DFT results

| Crystal | Case | Method | Remark | Si 2p3/2 core-level binding energy (CLBE, Fermi-level reference, aligned to one measured peak) [eV] |
|---|---|---|---|---|
| clean Cu(111) surface | Si atom (bonded to 3 O and C) of intact adsorbed SiPh(OMe)3, coverage 0.67 per nm² | RPBE ΔSCF on r2SCAN+rVV10 geometries | its lab check passed, but had no case like this | 102.30 |